Calculated properties

Mg2TiH6 in P-3m1 | r²SCAN | calculated density 2.16 g/cm^3 | formation energy with respect to competing phases 49 meV/atom | crystal binding energy relative to isolated atoms 2.77 eV/atom | Fermi-level density of states 0.12 per eV per atom